First-principles data

1. Co4Ga3Ge (space group P4/mmm), (110) surface, 10.0 Å film: hybrid DFT (HSE06) net moment 0.66 μB/atom
2. triclinic Cd2CuP2O8 (space group No. 2), (001) face, 6.5 Å thick film: DFT (LDA) net moment 0.00 μB/atom
3. FePdNi4 (space group C2/m): hybrid DFT (HSE06) net moment 1.15 μB/atom
4. tetragonal Fe6Co (space group No. 139), (110) face, 9.9 Å thick film: DFT (r2SCAN) net moment 2.61 μB/atom